Computed values

| compound | space group | functional | result |
|---|---|---|---|
| La5ScIn6 | Immm, #71 | DFT (r2SCAN) | electron occupation of the 5d subshell per lanthanum atom 2.2; DOS-weighted average of E − EF over occupied La 5d states -1.78 eV; electron occupation of the 4f subshell per lanthanum atom 0.1; DOS-weighted average of E − EF over occupied La 4f states -1.02 eV; electron occupation of the 3d subshell per scandium atom 1.7; DOS-weighted average of E − EF over occupied Sc 3d states -1.40 eV |
| RbCuHfTe2S | Cmcm, #63 | r2SCAN+rVV10 | tellurium 5s band centre (filled states only, valence band top at zero) -11.40 eV; electron occupation of the 5p subshell per tellurium atom 4.7; tellurium 5p band centre (filled states only, valence band top at zero) -2.88 eV; electron occupation of the 3p subshell per sulfur atom 4.9; sulfur 3p band centre (filled states only, valence band top at zero) -4.03 eV |